Rb3PbGe2Cl9 (P-3m1) | r2SCAN+rVV10 shifted to the HSE06 gap | refractive index at 589 nm (across c) 2.42 | refractive index at 589 nm (along c) 2.44
Ba2HgCdPb2 (P3m1) | r²SCAN | computed band gap 0.00 eV
Ni3Sb (Pm-3m) | r²SCAN | magnetisation 0.092 T | spin polarisation at Fermi level 21 %
tetragonal Ti5ZnIn4 (#123) | r²SCAN | mean interband ε2 from 800 to 2500 nm 29
MnCuAl2 (P4/mmm) | r²SCAN | interband ε2 (3 eV) 12 | interband ε2 (5 eV) 11
monoclinic K3Pr2AcSe6 (#12) | r2SCAN+rVV10 | volume 32.0 Å³/atom
orthorhombic CaLaAgSi3 (#69) | r²SCAN | mean interband ε2 from 800 to 2500 nm 17
orthorhombic Zr3NiPt2ZnAl2 (#38) | r²SCAN | shear modulus 51.5 GPa | Young's modulus 139 GPa | Poisson ratio 0.35 | density 9.14 g/cm³ | hydrostatic bulk modulus 158 GPa | universal anisotropy index 4.4
tetragonal ScPt6In (#123) | r²SCAN | formation energy -0.79 eV/atom
triclinic FeCrF5 (#2) | r2SCAN+U | mean spins with what they induce (Fe) 4 μB
rhombohedral Ra4CoRe2O12 (#166) | r2SCAN+U | formation energy -2.49 eV/atom
rhombohedral CaEuNCl (#160) | r²SCAN | electrons per atom (filled shells, Eu 5d) 1.2 | band centre from the valence band top (filled shells, Eu 5d) -3.20 eV | electrons per atom (filled shells, Eu 4f) 6.8 | band centre from the valence band top (filled shells, Eu 4f) -0.19 eV | electrons per atom (filled shells, N 2p) 4.4 | band centre from the valence band top (filled shells, N 2p) -2.69 eV